First-principles data

Ag₂CdGeTe₄ (I4̄), temperature: 300, mass of: Cd, mass: 200.6
functional: Boltzmann equation in the hybrid HSE06, with Cd's mass set to 200.6
coherence fraction κC/κL at 300 K (HSE06 phonon BTE, one element's mass changed): 6.00 %
proportion of heat-carrying phonon scattering due to 4-phonon interactions at 300 K (Peierls-Boltzmann equation, HSE06 hybrid functional, one element assigned a different mass): 24.0 %
κL-weighted median phonon MFP at 300 K (HSE06 BTE, one element's atomic mass modified): 89.3 nm
κL along a at 300 K (HSE06 BTE, one element's mass changed): 1.25 W m-1 K-1
b-axis lattice thermal conductivity κ_lat at 300 K with mass substitution on one element (HSE06, phonon BTE): 1.25 W m-1 K-1
lattice thermal conductivity along the c axis at 300 K (BTE, HSE06) with the atomic mass of one element altered: 1.29 W m-1 K-1

MgB₄ (magnesium tetraboride) (Pnma), temperature: 300, mass of: Mg, mass: 6.1
functional: Boltzmann equation in the hybrid HSE06, with Mg's mass set to 6.1
coherence fraction κC/κL at 300 K (HSE06 phonon BTE, one element's mass changed): 2.13 %
proportion of heat-carrying phonon scattering due to 4-phonon interactions at 300 K (Peierls-Boltzmann equation, HSE06 hybrid functional, one element assigned a different mass): 9.0 %
κL-weighted median phonon MFP at 300 K (HSE06 BTE, one element's atomic mass modified): 111.9 nm
κL along a at 300 K (HSE06 BTE, one element's mass changed): 26.97 W m-1 K-1
b-axis lattice thermal conductivity κ_lat at 300 K with mass substitution on one element (HSE06, phonon BTE): 38.23 W m-1 K-1
lattice thermal conductivity along the c axis at 300 K (BTE, HSE06) with the atomic mass of one element altered: 27.93 W m-1 K-1

barium magnesium antimonide BaMg₂Sb₂ (P3̄m1), temperature: 300, mass of: Mg, mass: 65.4
functional: Boltzmann equation in the hybrid HSE06, with Mg's mass set to 65.4
coherence fraction κC/κL at 300 K (HSE06 phonon BTE, one element's mass changed): 1.55 %
proportion of heat-carrying phonon scattering due to 4-phonon interactions at 300 K (Peierls-Boltzmann equation, HSE06 hybrid functional, one element assigned a different mass): 7.1 %
κL-weighted median phonon MFP at 300 K (HSE06 BTE, one element's atomic mass modified): 26.3 nm
κL along a at 300 K (HSE06 BTE, one element's mass changed): 4.22 W m-1 K-1
b-axis lattice thermal conductivity κ_lat at 300 K with mass substitution on one element (HSE06, phonon BTE): 4.22 W m-1 K-1
lattice thermal conductivity along the c axis at 300 K (BTE, HSE06) with the atomic mass of one element altered: 3.70 W m-1 K-1

scandium gallium oxide ScGaO₃ (C2/m), temperature: 300, mass of: Sc, mass: 69.7
functional: Boltzmann equation in the hybrid HSE06, with Sc's mass set to 69.7
coherence fraction κC/κL at 300 K (HSE06 phonon BTE, one element's mass changed): 1.22 %
proportion of heat-carrying phonon scattering due to 4-phonon interactions at 300 K (Peierls-Boltzmann equation, HSE06 hybrid functional, one element assigned a different mass): 3.7 %
κL-weighted median phonon MFP at 300 K (HSE06 BTE, one element's atomic mass modified): 80.0 nm
κL along a at 300 K (HSE06 BTE, one element's mass changed): 15.19 W m-1 K-1
b-axis lattice thermal conductivity κ_lat at 300 K with mass substitution on one element (HSE06, phonon BTE): 31.75 W m-1 K-1
lattice thermal conductivity along the c axis at 300 K (BTE, HSE06) with the atomic mass of one element altered: 18.10 W m-1 K-1

mercury beryllium telluride HgBeTe₂ (I4̄2d), temperature: 300, mass of: Be, mass: 200.6
functional: Boltzmann equation in the hybrid HSE06, with Be's mass set to 200.6
coherence fraction κC/κL at 300 K (HSE06 phonon BTE, one element's mass changed): 3.00 %
proportion of heat-carrying phonon scattering due to 4-phonon interactions at 300 K (Peierls-Boltzmann equation, HSE06 hybrid functional, one element assigned a different mass): 20.0 %
κL-weighted median phonon MFP at 300 K (HSE06 BTE, one element's atomic mass modified): 143.8 nm
κL along a at 300 K (HSE06 BTE, one element's mass changed): 3.02 W m-1 K-1
b-axis lattice thermal conductivity κ_lat at 300 K with mass substitution on one element (HSE06, phonon BTE): 3.02 W m-1 K-1
lattice thermal conductivity along the c axis at 300 K (BTE, HSE06) with the atomic mass of one element altered: 2.74 W m-1 K-1

magnesium mercury zinc sulfide MgHgZn₂S₄ (I4̄2m), temperature: 300, mass of: Hg, mass: 65.4
functional: Boltzmann equation in the hybrid HSE06, with Hg's mass set to 65.4
coherence fraction κC/κL at 300 K (HSE06 phonon BTE, one element's mass changed): 1.86 %
proportion of heat-carrying phonon scattering due to 4-phonon interactions at 300 K (Peierls-Boltzmann equation, HSE06 hybrid functional, one element assigned a different mass): 18.5 %
κL-weighted median phonon MFP at 300 K (HSE06 BTE, one element's atomic mass modified): 155.8 nm
κL along a at 300 K (HSE06 BTE, one element's mass changed): 7.88 W m-1 K-1
b-axis lattice thermal conductivity κ_lat at 300 K with mass substitution on one element (HSE06, phonon BTE): 7.88 W m-1 K-1
lattice thermal conductivity along the c axis at 300 K (BTE, HSE06) with the atomic mass of one element altered: 6.77 W m-1 K-1

AlBN₂ (Pmc2₁), temperature: 300, mass of: B, mass: 40.0
functional: Boltzmann equation in the hybrid HSE06, with B's mass set to 40
coherence fraction κC/κL at 300 K (HSE06 phonon BTE, one element's mass changed): 0.54 %
proportion of heat-carrying phonon scattering due to 4-phonon interactions at 300 K (Peierls-Boltzmann equation, HSE06 hybrid functional, one element assigned a different mass): 2.0 %
κL-weighted median phonon MFP at 300 K (HSE06 BTE, one element's atomic mass modified): 167.7 nm
κL along a at 300 K (HSE06 BTE, one element's mass changed): 40.07 W m-1 K-1
b-axis lattice thermal conductivity κ_lat at 300 K with mass substitution on one element (HSE06, phonon BTE): 52.85 W m-1 K-1
lattice thermal conductivity along the c axis at 300 K (BTE, HSE06) with the atomic mass of one element altered: 54.53 W m-1 K-1

barium yttrium copper sulfide BaYCuS₃ (Cmcm), temperature: 300, mass of: Y, mass: 45.0
functional: Boltzmann equation in the hybrid HSE06, with Y's mass set to 45
coherence fraction κC/κL at 300 K (HSE06 phonon BTE, one element's mass changed): 7.51 %
proportion of heat-carrying phonon scattering due to 4-phonon interactions at 300 K (Peierls-Boltzmann equation, HSE06 hybrid functional, one element assigned a different mass): 10.3 %
κL-weighted median phonon MFP at 300 K (HSE06 BTE, one element's atomic mass modified): 13.1 nm
κL along a at 300 K (HSE06 BTE, one element's mass changed): 3.33 W m-1 K-1
b-axis lattice thermal conductivity κ_lat at 300 K with mass substitution on one element (HSE06, phonon BTE): 1.72 W m-1 K-1
lattice thermal conductivity along the c axis at 300 K (BTE, HSE06) with the atomic mass of one element altered: 1.90 W m-1 K-1